First-principles data

compound, symmetry, case, functional, remark, (PF/τ)_max (300 K) [×10¹⁰ W/(m K² s)], (PF/τ)_max (600 K) [×10¹⁰ W/(m K² s)], (PF/τ)_max (900 K) [×10¹⁰ W/(m K² s)]
rock-salt calcium sulphide, -, hole-type charge carriers, HSE06 with spin–orbit coupling, -, 8.9, 28, 51
CuBaAs, P-6m2, hole-type charge carriers, r2SCAN with spin–orbit coupling, "The undoped crystal's own electrons and holes change the coefficient by 10 μV/K or more up to 10¹⁸ per cm³ at 300 K, up to 10¹⁹ at 600 K and up to 10²⁰ at 900 K, and the second set's often at heavier doping and lower temperature too. Those values hang on the gap, and on giving electrons and holes the same relaxation time. r2SCAN usually makes a gap too narrow. HSE06 gives these bands a gap of 0.55 eV", 5.5, 17, 31
PdLaAs, P63/mmc, electron carriers, r2SCAN with spin–orbit coupling, "The undoped crystal's own electrons and holes change the coefficient by 10 μV/K or more up to 10²¹ per cm³ at 300 K, up to 10²¹ at 600 K and up to 10²¹ at 900 K, and the second set's often at heavier doping and lower temperature too. Those values, of which some even have their sign reversed, hang on the overlap, and on giving electrons and holes the same relaxation time. r2SCAN can close a real gap. HSE06 gives these bands no gap", 6.7, 21, 21
SrHfAs2O8, C2/m, hole-type charge carriers, HSE06 with spin–orbit coupling, -, 14, 21, 24
ZrTe3 (zirconium tritelluride), P21/m, electron carriers, HSE06 with spin–orbit coupling, -, 11, 37, 61
BiAlCdTe, R3m, electron carriers, r2SCAN with spin–orbit coupling, "The undoped crystal's own electrons and holes change the coefficient by 10 μV/K or more up to 10¹⁸ per cm³ at 600 K and up to 10¹⁸ at 900 K, and the second set's often at heavier doping and lower temperature too. Those values hang on the gap, and on giving electrons and holes the same relaxation time. r2SCAN can close a real gap. HSE06 gives these bands a gap of 0.08 eV", 0.55, 2.5, 7.1
Zn2OSe, I-42d, electron carriers, HSE06 with spin–orbit coupling, -, 1.6, 4.4, 7.9
TiCa2O4, I4/mmm, electron carriers, HSE06 with spin–orbit coupling, -, 9.9, 19, 28
SeS2 (selenium disulfide), P1, electron carriers, r2SCAN with spin–orbit coupling, -, 8.8, 26, 41
Cr2SrBaO8, R-3, hole-type charge carriers, r2SCAN with spin–orbit coupling, "The holes are so heavy that they may hop rather than move in bands, which the calculation assumes", 19, 20, 18
GaCdCuS3, Cm, electron carriers, r2SCAN with spin–orbit coupling, "The undoped crystal's own electrons and holes change the coefficient by 10 μV/K or more up to 10¹⁸ per cm³ at 900 K, and the second set's often at heavier doping and lower temperature too. Those values hang on the gap, and on giving electrons and holes the same relaxation time. r2SCAN usually makes a gap too narrow. HSE06 gives these bands a gap of 1.42 eV", 1.5, 4.1, 7.8
MgBiO3, Pnma, hole-type charge carriers, HSE06 with spin–orbit coupling, -, 17, 13, 6.2
Nb2Ba2O7, Cmc21, hole-type charge carriers, HSE06 with spin–orbit coupling, -, 16, 22, 25
Na3TaF8 (sodium octafluorotantalate), C2/c, hole-type charge carriers, r2SCAN with spin–orbit coupling, "The holes are so heavy that they may hop rather than move in bands, which the calculation assumes", 4.4, 3.8, 3.3
K2PtCl4 (potassium chloroplatinite), P4/mmm, hole-type charge carriers, HSE06 with spin–orbit coupling, -, 18, 22, 21
LiBaBS3, P21/c, electrons, r2SCAN with spin–orbit coupling, -, 3.7, 9.5, 16